Simulation summary

Q: What does DFT-LDA give for Cu3Pt [P4/nmm] (+2.4% biaxial strain in the (001) plane)?
A: The DOS within ~0.2 eV of E_F is 0.486 states/eV per atom.